* La2CoInO6 (P21/c, monoclinic): r²SCAN+U 5s orbital population per In atom (occupied states) 0.5, In 5s-band center vs. VBM (occupied states) -5.48 eV, 5p orbital population per In atom (occupied states) 0.6, In 5p-band center vs. VBM (occupied states) -3.41 eV, 2p orbital population per O atom (occupied states) 4.9, O 2p-band center vs. VBM (occupied states) -2.12 eV
* WN (Pnma, orthorhombic): r2SCAN mean atoms-in-molecules (AIM) basin volume for W 11.1 Å3, mean atoms-in-molecules (AIM) basin volume for N 9.2 Å3
* Pd2Cu5Au5 (C2/m, monoclinic): r2SCAN intraband plasma frequency 6.32 eV, Fermi-surface rms average of vF 9.19 ×10⁵ m/s, ρ0λ product 11.8 ×10⁻¹⁶ Ω m², ħω_p,min 5.55 eV, ħω_p (max) 6.94 eV, product of resistivity and electron mean free path along the most favourable axis 9.92 ×10⁻¹⁶ Ω m²
* C18H26CuN4O4S2 (P-1, triclinic): r²SCAN+rVV10 shifted to the HSE06 gap refractive index extrapolated to infinite wavelength 1.70, electronic contribution to the dielectric constant 2.90, index of refraction at 589 nm 1.73, birefringence in the long-wavelength limit 0.182, Δn(589 nm) 0.201, Abbe number 37